First-principles data

CCSD(T)//ωB97X-D3(BJ) gives the gas-phase DEA pathway of H3PO3 with HOPHO⁻ as the ionic fragment and OH as the neutral fragment (parent molecule: phosphonic acid) (remark: not checked against measurements) a 0 K thermochemical threshold energy of 3.18 eV. r²SCAN-D4//ωB97X-D3(BJ) predicts that the gas-phase dissociative electron attachment e⁻ + ZnCl2(PMe3) → ZnCl(PMe3)⁻ (as loosely held pieces) + Cl (remark: not checked against measurements) has a 0 K thermochemical threshold energy of 3.17 eV. ωB97X-D3(BJ) gives the transition state of the gas-phase ligand exchange Ru(C2H5)Cp(CO)2 + Si2H6 → RuHCp(CO)2 + CH3CH2SiH2SiH3 (singlet path) a magnitude of the imaginary vibrational frequency of 162 cm⁻¹, a length of the additional Ru-Si bond between the two reactants of 2.46 Å, a Mayer bond order (MBO) of the additional Ru–Si bond linking the reactants of 0.54 and a net charge of the first reactant fragment from Hirshfeld population analysis of 0.10 e. RPBE predicts that substitutional antimony on the silicon site (SbSi) in nickel monosilicide [No. 62] (remark: not checked against measurements) has a formation energy relative to the most stable Sb site in the extreme Ni-rich limit, where a native defect has zero formation energy of 0.00 eV, a formation energy relative to the most stable Sb site in the extreme Si-rich limit, where a native defect has zero formation energy of 0.00 eV and a formation energy relative to the most stable Sb site, at the midpoint of the chemical potential range of 0.00 eV. PBEsol on rescaled r²SCAN geometries gives cleavage through a sheet of P on Ru sites in the (0001) plane of Ru [P63/mmc] (3.95 P per nm² or 1 per 4 primitive cells of the plane, neutral cell, cut between atomic planes 2.13 Å apart) (remark: the same calculation in r2SCAN missed its lab check) a change in relaxed work of separation per P atom (bulk-to-surface segregation energy, negative if embrittling) of -1.71 eV and a relative change in relaxed work of separation with respect to the pure crystal of -17.9 %. HSE06-D3(BJ)//r²SCAN+rVV10 gives the reaction PH3(g) → PH2* + H* (dissociative adsorption) at the two atoms of one dimer (bare Ge and bare Ge) on clean Ge(001)-(2×1) surface (2.56 nm² cell) (remark: not checked against measurements) a ΔE_ads before reaction (negative if bound) of -1.13 eV and a reaction energy relative to the separated reactants of -1.61 eV. scalar-relativistic r²SCAN gives a single gas-phase pair of neutral C and Mg atoms (lowest electronic state found, spin-unrestricted) a number of spin-up minus spin-down electrons with the atoms 0.7 Å apart of 2, a number of spin-up minus spin-down electrons with the atoms 0.8 Å apart of 0.00, a number of spin-up minus spin-down electrons with the atoms 0.9 Å apart of 0.00, a number of spin-up minus spin-down electrons with the atoms 1 Å apart of 0.00, a number of spin-up minus spin-down electrons with the atoms 1.1 Å apart of 2 and a number of spin-up minus spin-down electrons with the atoms 1.2 Å apart of 2. PBEsol on rescaled r²SCAN geometries gives a self-supporting film (orientation (100), thickness 1.75 nm) of tungsten [No. 229] (11 atomic layers) (remark: this method missed its lab check on elements' work functions) an electron work function of 4.19 eV. HISS predicts that N on O's site next to interstitial H in monoclinic HfO2 [P21/c] (on the O site with 3 Hf neighbours at a mean 2.08 Å, net spin 0 μB at charge +2 and 1 μB at charge +1) (remark: a lower electronic state was found; one charge is never the lowest (negative U); the carrier changes its orbital on the way; one vibration describes it poorly; the host also self-traps holes; such barriers missed their lab check, and real ones can be far lower) has a classical h⁺ capture barrier (CCD curve crossing, q_initial = +1) of 0.23 eV and a Marcus barrier for hole capture in charge state +1 of 0.10 eV. r²SCAN+SOC + Boltzmann transport with a constant mean free path predicts that BaRhIn2 [No. 63] (r2SCAN structure, axes a < c < b) (remark: the same calculation in r2SCAN missed its lab check) has an ordinary Hall coefficient R_0 at 295 K in a weak field parallel to a (negative for electron-like carriers) of -3.23 ×10⁻¹⁰ m³/C, an ordinary R_H at 295 K (H ∥ b, low-field limit, negative if electron-like) of 3.17 ×10⁻¹⁰ m³/C, an ordinary part of the weak-field Hall coefficient at 295 K for H//c (R_H < 0 if electron-like) of 2.77 ×10⁻¹⁰ m³/C and an ordinary Hall effect (OHE) coefficient averaged over orientations at 295 K (weak field, negative for electrons) of 0.905 ×10⁻¹⁰ m³/C. r2SCAN meta-GGA predicts that the recoil ejection of SiF from the surface of H-terminated Si(100)-(2×1) (initially one H per dimer atom) with 1.7 H atoms per nm² replaced by F (kick along the outward normal to the group SiF as a whole, which has 3 Si-Si bonds to the surface and whose Si lies 1.51 Å below the highest atom, 1.18 nm² cell at 0 K) has a mean length of its Si-Si bonds to the surface (before the kick) of 2.37 Å, a Si-F bond length within the group (before the kick) of 1.62 Å and a net Bader charge on the group before the kick of -0.09 e. PBEsol ΔSCF on r²SCAN+rVV10 geometries predicts that a Br atom (bonded to Zr, and to Cu of the surface; one of 2 alike) of intact adsorbed ZrBr4 on clean (111) surface of copper (coverage 1.14 per nm²) (remark: its lab check passed, but had no case like this) has a Br 3d5/2 BE (vs. E_F, one-point calibration to experiment) of 68.96 eV. transition-state theory on HSE06-D3(BJ)//r²SCAN+rVV10 gives the reaction [C2H3O2]* + Mo(CO)6 → [C2H3O2]Mo(CO)5* + CO at a full inhibitor layer of acetic acid (bound by AcOH + NH2* → C2H3O2* + NH3; 4.3 per nm²) on amorphous Si3N4 with surface densities of 4.3 NH2 and 4.3 NH per nm² (1.16 nm² cell, gas at 10 Pa) (remark: not checked against measurements; its edge-sharing tetrahedra may be unusually reactive; one patch of a glass that a learned potential made; the slab has a lower form; with estimated vibrations) an Arrhenius activation energy referenced to the adsorbed state at 250 °C of 1.39 eV, a log10(k/s⁻¹) from the adsorbed state at 250 °C of -1.3, a log10 of the reverse rate constant in s⁻¹ at 250 °C of 9.3 and a base-10 logarithm of the reactive sticking coefficient, 250 °C of -12.6. ωB97M-V//ωB97X-D3(BJ) predicts that gaseous MnCp2 (name: bis(cyclopentadienyl)manganese) (remark: a ground state's spin is unsure) has an electronic energy of the sextet relative to the doublet of 0.01 eV. rev-vdW-DF2 predicts that an adlayer of atomic Al on Mo(110) (1.12 nm² cell) has a work function at a coverage of 14.3 per nm² of 4.59 eV and a Bader net charge per adsorbed species (mean) at 14.3/nm² of 0.20 e. scalar-relativistic MP2 gives a single gas-phase pair of neutral Na and Cs atoms (lowest electronic state found, relative to the separate atoms) (remark: not checked against measurements; the basis may hold a barely bound electron too tightly) a V(r = 0.35 Å) of 3025.2 eV.